DFT results

- VMn₂O₄ (space group C2/m): PBEsol+U (remark: not the ground state) theoretical E_gap 0.83 eV
- AlVO4 (space group F-43m), -2% biaxial strain in the (001) plane: CHGNet 0.3.0 (machine-learned potential) average volume per atom 21.5 Å³/atom